First-principles data

Q: What does HLE16 give for tetragonal AgGa3P2Se2 (space group P-4m2, #115)?
A: The electron effective mass m* is 0.16 mₑ.